Simulation summary

HSE run on O on C's site near the interface of SiO2 on the polar faces of 4H-SiC, 3.6 Å into the 4H-SiC from interface 2, the C face, (000-1), of 4H-SiC against SiO2, at a site bonded to 4 Si (remark: one site in one model; one charge is only metastable; this method missed its lab check) finished: trap energy ET − EV for the 0/-1 transition, with EV of 4H-SiC = 3.41 eV, E_CBM − ε(0/-1) in 4H-SiC = -0.27 eV, (0/-1) charge transition level above the a-SiO₂ VBM = 5.81 eV, (0/-1) charge transition level below the CBM of amorphous SiO₂ = 1.66 eV